Calculated properties

| Crystal | Space group | Theory | Result |
|---|---|---|---|
| Ti3NbIn | Cmcm | r²SCAN | Ti–Nb nearest-neighbor distance 2.69 Å; Ti–In nearest-neighbor distance 2.91 Å; NN Ti–Ti separation 2.95 Å |
| Mn7(HPO4)4(PO4)2 | P-1 | r²SCAN+U | H–O nearest-neighbor distance 1.01 Å; P–O nearest-neighbor distance 1.52 Å; Mn–O nearest-neighbor distance 2.10 Å |
| CaZrBi2 | R-3m | r²SCAN+rVV10 | Zr–Bi nearest-neighbor distance 3.01 Å; Ca–Bi nearest-neighbor distance 3.18 Å |
| Fr2HgI4 | P2_1/m | r²SCAN+rVV10 | Hg–I nearest-neighbor distance 2.78 Å; Fr–I nearest-neighbor distance 3.84 Å |
| BaCu2SiSe4 | I222 | r²SCAN+rVV10 | Si–Se nearest-neighbor distance 2.29 Å; Cu–Se nearest-neighbor distance 2.31 Å; Ba–Se nearest-neighbor distance 3.35 Å |
| CeSCl | Pbca | r²SCAN+rVV10 | Ce–S nearest-neighbor distance 2.81 Å; Ce–Cl nearest-neighbor distance 2.90 Å |
| YTaNbIr2 | I-4m2 | r²SCAN | Nb–Ir nearest-neighbor distance 2.57 Å; Ta–Ir nearest-neighbor distance 2.57 Å; Y–Ir nearest-neighbor distance 3.38 Å |
| Cs4Mg2PbSn | Amm2 | r²SCAN | Mg–Sn nearest-neighbor distance 2.79 Å; Mg–Pb nearest-neighbor distance 2.83 Å; NN Cs–Cs separation 4.08 Å |
| YMgAg | Pnma | r²SCAN | Mg–Ag nearest-neighbor distance 2.79 Å; Y–Ag nearest-neighbor distance 2.99 Å |
| AlCrNbO6 | P4_2nm | r²SCAN+U | Al–O nearest-neighbor distance 1.90 Å; Cr–O nearest-neighbor distance 1.90 Å; Nb–O nearest-neighbor distance 1.94 Å |
| Mg2AuGa | P21/m | r²SCAN | Au–Ga nearest-neighbor distance 2.66 Å; Mg–Au nearest-neighbor distance 2.74 Å |
| CuIn2Se3I | Cm | r²SCAN+rVV10 | Cu–Se nearest-neighbor distance 2.38 Å; In–Se nearest-neighbor distance 2.58 Å; Cu–I nearest-neighbor distance 2.65 Å |
| vanadium aluminum carbide MAX phase | - | r²SCAN | V–C nearest-neighbor distance 2.01 Å; V–Al nearest-neighbor distance 2.72 Å |
| Li2CeSnCl8 | P-1 | r²SCAN+rVV10 | Li–Cl nearest-neighbor distance 2.33 Å; Ce–Cl nearest-neighbor distance 2.60 Å; Sn–Cl nearest-neighbor distance 2.74 Å |
| CrRh3As4 | Pm | r²SCAN | Rh–As nearest-neighbor distance 2.41 Å; Cr–As nearest-neighbor distance 2.44 Å |
| C10H6O2N2F6 | P-1 | r²SCAN+rVV10 | H–N nearest-neighbor distance 1.02 Å; C–H nearest-neighbor distance 1.08 Å; C–O nearest-neighbor distance 1.22 Å; C–F nearest-neighbor distance 1.34 Å; NN C–C separation 1.38 Å |
| Ba3InTe2O9 | P-3m1 | r²SCAN | Te–O nearest-neighbor distance 2.03 Å; In–O nearest-neighbor distance 2.17 Å; Ba–O nearest-neighbor distance 2.98 Å |
| K3Y3TiSe8 | R-3m | r²SCAN+rVV10 | Ti–Se nearest-neighbor distance 2.63 Å; Y–Se nearest-neighbor distance 2.84 Å; K–Se nearest-neighbor distance 3.24 Å |
| Sr8Al3 | P-1 | r²SCAN | Sr–Al nearest-neighbor distance 3.34 Å |
| LaFe6Ga6 | Immm | r²SCAN | NN Fe–Fe separation 2.52 Å; Fe–Ga nearest-neighbor distance 2.56 Å; La–Ga nearest-neighbor distance 2.96 Å |
| NaFe2(SO3)2(OH)·H2O | P-1 | r²SCAN+U+rVV10 | H–O nearest-neighbor distance 0.98 Å; S–O nearest-neighbor distance 1.52 Å; Fe–O nearest-neighbor distance 2.04 Å; Na–O nearest-neighbor distance 2.36 Å |
| NbNi14Al | P4/mmm | r²SCAN | NN Ni–Ni separation 2.45 Å; Nb–Ni nearest-neighbor distance 2.50 Å; Ni–Al nearest-neighbor distance 2.50 Å |
| Zr5Sb3P | P6_3/mcm | r²SCAN | Zr–P nearest-neighbor distance 2.61 Å; Zr–Sb nearest-neighbor distance 2.98 Å; NN Zr–Zr separation 3.01 Å |
| Ba4PdAu2 | C2/m | r²SCAN | Ba–Pd nearest-neighbor distance 3.21 Å; Ba–Au nearest-neighbor distance 3.26 Å |
| Ca2Fe2Si5O14(OH) | P-1 | r²SCAN+U | H–O nearest-neighbor distance 1.01 Å; Si–O nearest-neighbor distance 1.59 Å; Fe–O nearest-neighbor distance 1.94 Å; Ca–O nearest-neighbor distance 2.28 Å |
| Y2Rh2CuSi3 | Amm2 | r²SCAN | Cu–Si nearest-neighbor distance 2.30 Å; Rh–Si nearest-neighbor distance 2.39 Å; Y–Si nearest-neighbor distance 3.04 Å; Y–Cu nearest-neighbor distance 3.06 Å |
| UFe8Al4 | I4/mmm | r²SCAN | NN Fe–Fe separation 2.42 Å; NN Al–Al separation 2.60 Å; U–Al nearest-neighbor distance 3.01 Å |
| dinickel boride (Ni2B) | Fddd | r²SCAN | NN B–B separation 2.07 Å; Ni–B nearest-neighbor distance 2.10 Å |
| Ba2Pd2In | Cmmm | r²SCAN | Pd–In nearest-neighbor distance 2.80 Å; Ba–Pd nearest-neighbor distance 3.26 Å |
| C12H12F3NO3S | P1 | r²SCAN+rVV10 | C–H nearest-neighbor distance 1.08 Å; C–O nearest-neighbor distance 1.21 Å; C–F nearest-neighbor distance 1.34 Å; NN C–C separation 1.38 Å; C–N nearest-neighbor distance 1.39 Å; O–S nearest-neighbor distance 1.43 Å |
| C12H10Br3N3O2 | P-1 | r²SCAN+rVV10 | H–O nearest-neighbor distance 0.97 Å; H–N nearest-neighbor distance 1.01 Å; C–H nearest-neighbor distance 1.07 Å; C–O nearest-neighbor distance 1.23 Å; C–N nearest-neighbor distance 1.35 Å; NN C–C separation 1.37 Å |
| MgTaNi14 | P4/mmm | r²SCAN | NN Ni–Ni separation 2.45 Å; Mg–Ni nearest-neighbor distance 2.51 Å; Ta–Ni nearest-neighbor distance 2.51 Å |